Formula  Symmetry  Case  lab value  Theory  Remark  Result
Ba2Sr2Pt2AuZn  P-6m2  m/n superlattice, m = 2, n = 2  -  DFT (r2SCAN)  -  DOS within ~0.4 eV of EF 0.627 states/eV per atom
La2ScGaC  P4/mmm  -  -  PBEsol+SOC  -  DOS within ~0.4 eV of EF 0.708 states/eV per atom
TiNbPt2Si2  P2_1/c  m/n superlattice, m = 2, n = 2  -  DFT-PBEsol  doubtful: the average over energy may be far from the value at the Fermi level itself, and can even change the other way  DOS within ~0.4 eV of EF 0.545 states/eV per atom
MoP2 (molybdenum diphosphide)  Cmc2_1  -  -  vdW-DF-C09  -  DOS within ~0.4 eV of EF 0.182 states/eV per atom
YPtSiGe  Amm2  m/n superlattice, m = 1, n = 1  -  DFT-PBEsol  -  DOS within ~0.4 eV of EF 0.328 states/eV per atom
SrAlBi2  P4/mmm  -  -  DFT (r2SCAN)  -  DOS within ~0.4 eV of EF 0.411 states/eV per atom
V5Cr  Cmmm  -  -  AM05  -  DOS within ~0.4 eV of EF 1.378 states/eV per atom
Cu4Ge2Se3S3  Pmm2  m/n superlattice, m = 2, n = 2  -  vdW-DF  -  DOS within ~0.4 eV of EF 0.166 states/eV per atom
hcp Ru  P63/mmc  -  -  hybrid DFT (HSE06)  -  DOS within ~0.4 eV of EF 0.647 states/eV per atom
Ni2Sn2Al  P-3m1  -  -  r2SCAN-L  -  DOS within ~0.4 eV of EF 0.467 states/eV per atom
AgLaPd2Al2  P-3m1  -  -  optB88-vdW  -  DOS within ~0.4 eV of EF 0.571 states/eV per atom
MoCo2Al3  P4/mmm  -  -  MGGAC  -  DOS within ~0.4 eV of EF 0.568 states/eV per atom
HfPdNiGa  F-43m  -  -  DFT (r2SCAN)  -  DOS within ~0.4 eV of EF 0.563 states/eV per atom
hexagonal hafnium diboride  -  -  shear modulus 228 GPa, Young's modulus 500 GPa (AlB2 type)  DFT (r2SCAN)  -  DOS within ~0.4 eV of EF 0.093 states/eV per atom; GH 253.1 GPa; E_Hill 571.5 GPa; second-order elastic constant C11 621.3 GPa; second-order elastic constant C12 64.01 GPa; second-order elastic constant C13 122.7 GPa
MnIr3  P6_3/mmc  -  -  TM  not the ground state  DOS within ~0.4 eV of EF 1.050 states/eV per atom; spin polarisation of the electronic states near the Fermi level 52.30 %; maximum local spin moment 2.624 μ_B
Mn2CoIn  F-43m  -  -  TASK  not the ground state  DOS within ~0.4 eV of EF 0.785 states/eV per atom; spin polarisation of the electronic states near the Fermi level -59.96 %; maximum local spin moment 3.958 μ_B
TaNbS4  R3m  1 + 1 superlattice  -  r2SCAN+D3(BJ)  -  DOS within ~0.4 eV of EF 0.543 states/eV per atom
MgZr2  R-3m  -  -  DFT (r2SCAN)  -  DOS within ~0.4 eV of EF 0.738 states/eV per atom
CaIrPtSiGe  P2_1/m  m/n superlattice, m = 2, n = 2  -  DFT (r2SCAN)  -  DOS within ~0.4 eV of EF 0.333 states/eV per atom
Zr2PtCo3Si4  P-4m2  -  -  DFT (r2SCAN)  -  DOS within ~0.4 eV of EF 0.455 states/eV per atom
BaGa3Ge  I4mm  -  -  DFT (r2SCAN)  -  DOS within ~0.4 eV of EF 0.260 states/eV per atom
1T-chromium ditelluride  -  -  -  hybrid DFT (HSE06)  -  DOS within ~0.4 eV of EF 0.391 states/eV per atom; spin polarisation of the electronic states near the Fermi level 11.64 %; maximum local spin moment 3.337 μ_B
AuSF  C2/m  -  -  SCAN+rVV10  -  DOS within ~0.4 eV of EF 0.515 states/eV per atom
SmInSe2  R-3m  -  -  DFT-PBEsol  -  DOS within ~0.4 eV of EF 2.195 states/eV per atom; spin polarisation of the electronic states near the Fermi level 80.67 %; maximum local spin moment 5.320 μ_B